Task: estimate the r2SCAN + Landauer transport result for interstitial B at the Σ7 (321)[-111] symmetric tilt grain boundary in CsCl-type NiAl (solute coverage 1.09 atoms/nm²) (remark: this method missed its lab check on pure metals' clean boundaries; may not be converged).
Answer: specific resistance added to the clean boundary's 0.053 fΩ m², specific resistance 0.793 fΩ m², mean electron reflection probability 45.3 % and Landauer conductance per area 0.5712 ×10¹⁵ S/m²

Q: What does DD-PBE0 on HSE06 geometries give for the complex formed by an O vacancy and B at the Si position (V_O–B_Si) in sinoite (Si2N2O) (charge 0, spin 1/2, about C1 symmetry, nucleus: Si with 3 N at 1.73 to 1.74 Å, with the most spin)?
A: The net spin on the atom (in its Voronoi cell) is 0.657 electrons.

Q: What does transition-state theory on HSE06-D3(BJ)//r2SCAN+rVV10 give for MoO2Br2 adsorbed on amorphous WO3 with 4.1 OH per nm² (a model of tungsten's native oxide) (1.46 nm² cell) (remark: not checked against measurements; one patch of a glass that a learned potential made)?
A: The Arrhenius activation energy of molecular desorption (250 °C) is 0.61 eV, the log10 of the rate constant of molecular desorption in s⁻¹ (150 °C) is 9.9, the log10 of the rate constant of molecular desorption in s⁻¹ (250 °C) is 11.3, the log10 of the rate constant of molecular desorption in s⁻¹ (350 °C) is 12.3 and the log10 of the rate constant of molecular desorption in s⁻¹ (450 °C) is 12.9.

Q: What does HSE06 (relaxed in HSE06) give for H at an interstitial site in amorphous InGaZnO4 formed by cooling at 3 K/ps (site-averaged value) (remark: a learned potential made the glass; not checked against measurements; the RPA puts such levels lower in energy)?
A: The transition level below conduction band (+1/-1, counting only the hydride at -1) is -0.90 eV.

Task: estimate the ωB97M-V//ωB97X-D3(BJ) result for gaseous OsI3 (name: osmium triiodide).
Answer: change in the cation's energy on relaxing from the neutral's geometry -0.22 eV and change in the anion's energy on relaxing from the neutral's geometry -0.50 eV

Task: estimate the r2SCAN+rVV10 on r2SCAN geometries result for interstitial Cu in amorphous HfO2 (defect charge -1, E_F at mid-gap, mean over cells (lowest-energy site in each)) (remark: not checked against measurements; a learned potential made the glass; charge or spin leaves the guest in some cells; the glass settled further in some cells).
Answer: solution energy (against bulk Cu) 3.13 eV and solution energy (against a free Cu atom) -1.01 eV

Q: What does HSE06 on r2SCAN+rVV10 geometries give for Nb_Ti substitutional defect at the 180° DW on (100) in tetragonal PbTiO3 (epitaxially strained to SrTiO3 (a and b fixed), charge state q = +1, defect at fractional coordinates (0.5, 0.5, 0.5) of the non-polar parent cell, one defect per 145 Å² of wall) (remark: not checked against measurements; uncorrected for its images' field, which can attract the wall)?
A: The binding energy to the wall (positive if they attract) is 0.037 eV and the size of its energy difference between the two domains is 0.000 eV.

Task: estimate the optB88-vdW//r2SCAN+rVV10 result for the reaction Si(nBu)(OH)3 → C4H11O3Si* + H* (by O-H scission, opening one of the surface's Si-N bonds; Si(nBu)(OH)3 = butyltrihydroxysilane) on amorphous Si3N4 with 4.3 NH2 and 4.3 NH per nm² (1.16 nm² cell) (remark: not checked against measurements; its edge-sharing tetrahedra may be unusually reactive; one patch of a glass that a learned potential made; the slab has a lower form).
Answer: reaction energy (from the separated reactants to the adsorbed products, with the surface annealed) -2.19 eV

Q: What does DFT-r2SCAN give for Mo (Im-3m, No. 229) ([221] tensile deformation with full transverse and shear relaxation) (remark: this method missed its lab check; in r2SCAN an instability sets in before the peak)?
A: The ideal tensile strength (first peak of the true stress) is 34.2 GPa and the ratio of the ideal strength to the Young's modulus is 0.122.

Task: estimate the RPBE//r2SCAN+rVV10 result for the reaction Si2H6(g) + Cl* → SiH3* + SiH3Cl(g) (exchange with a surface group; the two bonds swap partners) at a surface Ge atom next to Si on Si(001)-(2×1)-Cl surface (2.36 nm² supercell) (remark: not checked against measurements).
Answer: activation barrier (from the adsorbed state) 2.93 eV, transition-state energy (relative to the separated reactants) 3.09 eV and reverse barrier (from the adsorbed products) 2.37 eV

Task: estimate the r2SCAN+rVV10 result for one V atom on a perfect, vacancy-free 1T-TiS2 ML sheet (freestanding) (at the site where it adsorbs).
Answer: Bader charge of V 1.29 e, shortest V-S distance 2.25 Å and shortest V-Ti distance 3.15 Å

Task: estimate the RPBE on rescaled r2SCAN geometries result for the O-O pair (interstitial O) in Ru (P6_3/mmc, No. 194) (96-site supercell, O–O distance 2.15 Å, 2 shared host neighbors, each O coordinated by 4 Ru) (remark: not checked against measurements; the interaction reaches far, so further shells and periodic images may matter).
Answer: binding energy (positive if they attract) -0.120 eV

Q: What does ωB97M-V/C-PCM//B3LYP-D4 give for the aqueous oxidation of the Si-Si bond of Si(OH)-Si across the dimer of a nine-atom cage cut from Si(100) and capped with H (a cluster model of silicon) by H2O2 (3 extra explicit H2O, [etchant] = 1 M, multistep oxidation pathway) (remark: this method missed its lab check)?
A: The Gibbs energy barrier at 25 °C (largest rise from the reactants or any minimum reached first) is 96.3 kJ/mol and the log10 of the Eyring rate per bond in s⁻¹ (25 °C, 1 mol/L of etchant) is -4.1.

Task: estimate the DFT-r2SCAN result for an O atom (neighbours Ga at 1.85 Å (which has 4 O), Ga at 1.88 Å (4 O), Zn at 2.05 Å (5 O); 2.89 Å from the defect) at an O vacancy holding one H (charge 0; as H on metal; the missing O was bonded to 1 In and 2 Ga; nearest metals In at 1.7 Å, Ga at 1.8 Å, In at 2.7 Å, Ga at 2.8 Å and Ga at 3.3 Å) in amorphous In-Ga-Zn-O (In:Ga:Zn = 1:2:1) (remark: not checked against measurements; a learned potential made the glass; it may ionize in a larger cell; this form is never the stable one in HSE06).
Answer: isotropic ¹⁷O hyperfine coupling -98.0 MHz, principal ¹⁷O hyperfine value (smallest in size) -87.0 MHz, principal ¹⁷O hyperfine value (middle in size) -87.0 MHz and principal ¹⁷O hyperfine value (largest in size) -120 MHz

Task: estimate the HSE06 + one-dimensional multiphonon theory result for interstitial Ag (Ag_i) in baddeleyite-type HfO2 (total magnetization (μB): 1 for q = 0, 0 for q = -1) (remark: one charge is never the lowest (negative U); one vibration describes it poorly; near or past the s-wave limit, so it only shows fast capture; such values missed their lab check badly, and real capture can be far faster).
Answer: direct multiphonon capture cross-section at 300 K (electron capture at charge 0) 4.6e-13 cm², direct multiphonon capture cross-section at 150 K (electron capture at charge 0) 6.8e-13 cm², direct multiphonon capture cross-section at 450 K (electron capture at charge 0) 3.6e-13 cm², direct multiphonon capture coefficient at 300 K (electron capture at charge 0) 4.3e-06 cm³/s and activation energy of the capture cross-section near 300 K (electron capture at charge 0) -0.02 eV

Task: estimate the r2SCAN-D4//ωB97X-D3(BJ) result for gaseous C2H5Cl (name: chloroethane) (remark: not checked against measurements).
Answer: adiabatic electron affinity (the anion is in loosely held pieces) 0.37 eV

Task: estimate the r2SCAN-D4/SMD//B3LYP-D4 result for the formation of SiH3(NH2) and SiF(NH2)2(OOH) from SiF(NH2)2(NHSiH3) and H2O2 in aqueous solution (1 mol dm⁻³ in pure water, undissociated forms, no explicit solvent) (remark: checked against only a few measurements).
Answer: Gibbs energy of reaction at 25 °C -22.1 kJ/mol

Q: What does DFT-r2SCAN give for the complex formed by Sn at the Zn position and Mg at the Zn position (Sn_Zn–Mg_Zn) in B4 ZnO (charge +2, atom: Sn with 4 O at 1.97 to 1.99 Å, part of the defect)?
A: The Bader charge of Sn (ground state) is 2.32 e.

Q: What does DFT-HSE06 give for an O vacancy (charge +1; the missing O was bonded to 2 In and 1 Ga; nearest metals Ga at 1.8 Å, In at 2.1 Å, In at 2.4 Å, In at 2.8 Å and Ga at 3.4 Å) in amorphous In-Ga-Zn-O (In:Ga:Zn = 2:1:1) (remark: not checked against measurements; a learned potential made the glass)?
A: The energy relative to the mean of the two neighbouring charge states (positive if this form is never stable) is 0.72 eV.

Q: What does ωB97M-V//ωB97X-D3(BJ) give for the product complex for the gas-phase abstraction reaction TiBr4 + H → TiBr3 + HBr (doublet state) (remark: not checked against measurements)?
A: The enthalpy at 298 K relative to the separated reactants is -124.3 kJ/mol.

Q: What does DFT-r2SCAN give for an additional H atom in a-Ti60Ni40 (in one cell, at the highest saddle of the easiest endless path, with nearby atoms Ni 1.59, Ti 1.87, Ti 1.97, Ti 1.97 Å away, without zero-point energy) (remark: this method missed its lab check on diffusion barriers; for H in metallic glasses such barriers are mostly above the measured ones; a learned potential made the glass)?
A: The activation energy of permeation (per atom, from H2 gas) is -0.15 eV and the activation energy of diffusion is 0.62 eV.

Q: What does RPBE on rescaled r2SCAN geometries give for the C-O pair (interstitial C and O off-centre on a vacant Ir site) in Ir (Fm-3m) (108-site supercell, 4.39 Å apart, sharing no host neighbours, C beside 6 Ir, O beside 3 Ir) (remark: not checked against measurements; may include binding to the vacancy beside O; the interaction reaches far, so further shells and periodic images may matter)?
A: The binding energy (positive if they attract) is 0.362 eV.

Q: What does ωB97M-V/SMD//B3LYP-D4 give for Ge-Si bond breaking by HF2⁻(aq) in SiGe modeled as a Ge(SiH3)(OH)2-SiH3 cluster (microsolvated by 4 additional H2O, c(etchant) = 1 mol/L, direct path without an adduct) (remark: this method missed its lab check)?
A: The Gibbs energy of the reactant complex relative to the separated reactants (25 °C) is 13.3 kJ/mol, the Gibbs energy of the first transition state relative to the separated reactants (Ge-F forms and Ge-Si breaks, 25 °C) is 132.2 kJ/mol, the Gibbs energy of the intermediate relative to the separated reactants (with the bond broken and a new group on the center, 25 °C) is 124.6 kJ/mol, the Gibbs energy of the second transition state relative to the separated reactants (2 H transfers, 25 °C) is 133.4 kJ/mol and the Gibbs energy of the product complex relative to the separated reactants (25 °C) is -29.0 kJ/mol.

Q: What does optB88-vdW//r2SCAN+rVV10 give for the reaction Mo(CO)6 → Mo(CO)6* (between the inhibitors) at a full inhibitor layer of bis(dimethylamino)dimethylsilane (bound by SiMe2(NMe2)2 → SiC4H12N* + C2H6N*; 1.3 per nm²) on W(110) (clean surface) (surface cell area 1.48 nm²) (remark: not checked against measurements; the inhibitors move aside, over an unknown barrier; the top may be a constrained point on the way into the layer)?
A: The transition-state energy (relative to the separated reactants) is 0.04 eV and the activation barrier (from the adsorbed state) is 0.59 eV.